Formula & Symmetry & Case & Functional & Remark & Result \\
\hline
trigonal Hf2O & P-3m1 & - & mBEEF & - & formation enthalpy -1.82 eV per atom \\
orthorhombic ordered Ba0.5Sr0.5Al2Ge2 & Cmmm & - & DFT (r2SCAN) & doubtful: it relaxed to a cell whose proportions differ from the given one's by over 8% & cell volume per atom 23.1 A^3/atom \\
ZrCuAl & Imma & - & DFT-PBEsol & - & DOS spin polarization near EF -5.07 %; G_VRH 71.16 GPa; E_VRH 180.5 GPa; Voigt-Reuss-Hill Poisson ratio ν_VRH 0.268; polycrystalline longitudinal elastic wave velocity vl 5.952 km/s; transverse elastic wave velocity in the polycrystal 3.350 km/s \\
trigonal LuBaP2O8 & P-3m1 & at 8 gigapascals & r2SCAN+SOC & - & cell volume per atom 14.2 A^3/atom \\
rhombohedral ordered Hf0.75Zr0.25Fe2 & R3m & - & hybrid DFT (HSE06) & - & total magnetic moment per atom 1.33 Bohr magnetons per atom \\
cubic AlCoMnTa & F-43m & under biaxial strain of +1.6% in the (110) plane & HSE03 & - & theoretical smallest valence-to-conduction band gap at the same k-point 1.080 eV \\
In2MoO6 & I-42m & - & DFT-PBEsol & - & formation enthalpy -1.76 eV per atom \\
monoclinic C4H7I2NS2 & Cc & +2.4% uniaxial strain parallel to [010] & DFT (r2SCAN) & - & lowest optical phonon frequency at Γ (imaginary shown as negative) 24.03 1/cm; average electronic part of the relative permittivity 3.567; static refractive index n(0) averaged over directions 1.889 \\
trigonal Ti2RuO6 & P312 & - & hybrid DFT (HSE06) & - & max. atomic spin moment ms 1.444 μ_B \\
rhombohedral Ta2TiCr2C5 & R3m & - & SevenNet-l3i5 (machine-learned potential) & - & formation enthalpy -0.38 eV per atom \\
tetragonal Ga2In4PtLa & P4/mmm & - & SevenNet-0 (machine-learned potential) & - & formation enthalpy -0.47 eV per atom \\
orthorhombic Zn5Sc6Si & Cmmm & - & PET-MAD-S 1.6 (machine-learned potential) & - & G_VRH 43.40 GPa; E_VRH 109.7 GPa; Voigt-Reuss-Hill Poisson ratio ν_VRH 0.264; polycrystalline longitudinal elastic wave velocity vl 5.356 km/s; transverse elastic wave velocity in the polycrystal 3.032 km/s; ΘD (elastic) 380.9 K \\
rhombohedral NiGeO3 & R32 & R32 atomic arrangement with 75% mixed pairs & DFT (r2SCAN) & - & max. atomic spin moment ms 1.666 μ_B; relative energy taking the R-3 atomic ordering with 25% unlike-species pairs as zero 36.06 meV per atom \\
rhombohedral Ga4Zn5Au & R-3m & - & SG4 & - & density of states within about 0.2 eV of the Fermi energy 0.300 states/eV per atom \\
CsNa2TaSe3O & Cm & at 2 GPa & evGW0@r2SCAN & - & theoretical Eg 4.79 eV \\
tetragonal Ga2HgHf & P4/mmm & - & DFT-PBEsol & - & single-crystal elastic constant C13 76.66 GPa; single-crystal elastic constant C33 177.0 GPa; single-crystal elastic constant C44 42.44 GPa; Voigt-Reuss-Hill Poisson ratio ν_VRH 0.327; polycrystalline longitudinal elastic wave velocity vl 3.761 km/s; transverse elastic wave velocity in the polycrystal 1.907 km/s \\
cubic InFeRuTa & F-43m & - & PET-OMat-S (machine-learned potential) & - & G_VRH 99.69 GPa; E_VRH 257.1 GPa; single-crystal elastic constant C11 321.3 GPa; single-crystal elastic constant C12 145.1 GPa; single-crystal elastic constant C44 108.3 GPa; Voigt-Reuss-Hill Poisson ratio ν_VRH 0.290 \\
RuCoPbO6 & P312 & - & DFT (r2SCAN) & - & cell volume per atom 12.0 A^3/atom \\
orthorhombic Zn4CuIr3 & Cmcm & - & DFT (r2SCAN) & - & formation enthalpy -0.22 eV per atom \\
tetragonal Ta2ZrSi2 & P4/mbm & - & r2SCAN-L & - & density of states within about 0.2 eV of the Fermi energy 0.231 states/eV per atom \\
orthorhombic C3H3BrO2 & Cmc2_1 & - & r2SCAN+D3(BJ) & - & average electron effective mass 3.53 m_0 \\
rhombohedral SiAs (silicon arsenide) & R3m & fixed SiP cell & rVV10 & - & bulk modulus K 66 GPa \\
monoclinic MgAgPS2O2 & C2 & - & hybrid DFT (HSE06) & - & formation enthalpy -1.42 eV per atom \\
HgMn3Se3Te & P3m1 & no spin & r2SCAN+rVV10 & - & cell volume per atom 22.0 A^3/atom \\
triclinic Nb7Ta4 & P-1 & at 3 gigapascals & SG4 & - & theoretical Eg 0.00 eV \\
ε-NbN & P63/mmc & - & DFT (LDA) & - & density of states within about 0.2 eV of the Fermi energy 0.644 states/eV per atom \\
rhombohedral ScNaS2 & R-3m & +1.5% uniaxial strain parallel to [11-20] & hybrid DFT (HSE06) & - & theoretical smallest valence-to-conduction band gap at the same k-point 3.564 eV \\
Al2SeSCl2 & Pm & +2.4% uniaxial strain along [010] & r2SCAN+D4 & - & strong-absorption onset (α = 10 μm⁻¹) 4.904 eV; optical reflectivity at a wavelength of 589 nm 12.05 %; index of refraction at 589 nm 2.064; imaginary part of the refractive index at 589 nm 0.000; index of refraction at 193 nm 2.560; imaginary part of the refractive index at 193 nm 1.618 \\
Ag3Cu2NiSn2 & R3m & at 4 GPa & DFT (LDA) & - & theoretical Eg 0.00 eV \\
monoclinic SnPb5STeSe4 & Cm & - & DFT-PBEsol & doubtful: the gap is so narrow that the bands may be crossed or inverted & theoretical Eg 0.07 eV \\
cubic ordered CuI0.75Cl0.25 & P-43m & under biaxial strain of -1.5% in the (001) plane & DFT-PBEsol & - & cell volume per atom 24.0 A^3/atom \\
orthorhombic BiNbO4 (bismuth niobate) & Cmc2_1 & under biaxial strain of -0.75% in the (001) plane & MACE-MPA-0 (machine-learned potential) & - & strain energy 1.073 meV per atom; half-trace of the in-plane stress tensor (compression negative) -1.582 GPa \\